At the r2SCAN level, YPt2Al2 [I4/mmm] shows a formation enthalpy of -1.22 eV atom⁻¹.
At the rev-vdW-DF2 level, Ti3Re2Cd [P4/mmm] shows a formation enthalpy of -0.32 eV atom⁻¹.
According to r2SCAN, Zr2Sb3 [R-3] has a formation enthalpy of -0.48 eV atom⁻¹.
At the OFR2 level, MnNi5 [Cmmm] shows a formation enthalpy of -0.09 eV atom⁻¹.